Calculated properties

| formula | space group | case | functional | result |
|---|---|---|---|---|
| Heusler Au₂MnAl | - | - | r2SCAN | shear modulus 26 GPa; Young's modulus 74 GPa |
| CuAu₂TaTe₄ | P4̄2m, no. 111 | Hᵢ | r2SCAN+rVV10, against HSE06's band edges | defect's donor level, below the conduction-band bottom 1.23 eV; defect's acceptor level, above the valence-band top 0.37 eV; defect's deepest level, from the nearer band edge 0.37 eV; formation energy of interstitial H⁺ at the valence-band top 1.62 eV |
| Ruddlesden-Popper Sr₂SnO₄ | I4/mmm, no. 139 | K_{Sr} | r2SCAN, against HSE06's band edges | defect's acceptor level, above the valence-band top 1.10 eV; defect's deepest level, from the nearer band edge 1.10 eV |
| Hf₂W₃Re | R3̄m, no. 166 | - | r2SCAN | density 16.92 g/cm³; energy above competing phases -12 meV/atom; cohesive energy 7.62 eV/atom; states at Fermi level 0.39 per eV per atom |
| CuZn2AlS4 | I-42m | - | HSE06 | energy of formation -0.98 eV/atom |
| NbCl₄ | I4/mmm, no. 139 | - | G0W0@r2SCAN (with r2SCAN's spin-orbit coupling added) | theoretical least direct gap by G0W0 with spin-orbit coupling 1.88 eV; theoretical excess of the least direct gap over the band gap by G0W0 with spin-orbit coupling 0.02 eV |
| Co₂Fe₃(BO₃)₅(100) surface | C2/c, no. 15 | on: cation | r2SCAN+U | adsorption energy of H2O on a metal or metalloid ion -1.03 eV; adsorption energy of NH3 on a metal or metalloid ion -1.40 eV; adsorption energy of H2O on a metal or metalloid ion less that of NH3 0.37 eV |
| AgTiO2F | Ima2 | - | DD-RSH-CAM with spin-orbit coupling | theoretical band gap 4.22 eV |